Computed values

Formula, Space group, Case, Theory, Remark, Result
V6SnGe, Pm-3, -, PBEsol, -, longitudinal acoustic velocity (polycrystalline average) 5.804 km/s; polycrystalline transverse sound velocity 2.537 km/s; Debye temperature from elastic constants 355.1 K
trigonal MgPd2SrZn2, P-3m1, -, r2SCAN, -, computed band gap 0.00 eV
L12 Pt3Zn, -, -, LDA, doubtful, electronic density of states near the Fermi level (within about 0.2 eV) 0.879 states/eV per atom; average electron speed at the Fermi level 4.147 10⁵ m/s
monoclinic Ge2SrZn2, C2/m, -, HSE06, doubtful: it includes the strain energy of another functional's geometry, formation energy from the elements -0.39 eV/atom
tetragonal Ta4W3, I4/mmm, -, HSE06, -, electronic density of states near the Fermi level (within about 0.2 eV) 0.739 states/eV per atom
barium monoferrite (BaFe2S4), -, -, PBEsol, -, wavenumber of the lowest-lying optical phonon at the Brillouin zone centre (negative if imaginary) 48.28 cm⁻¹
In2CdF4, I4/mmm, +1.2% biaxial strain in the (001) plane, LDA, -, total energy per atom referenced to zero strain 1.677 meV/atom; average in-plane stress (σxx + σyy)/2 (tensile > 0) 1.426 GPa
orthorhombic La2Mg, Cmcm, +1% biaxial strain in the (001) plane, MS1, -, computed band gap 0.00 eV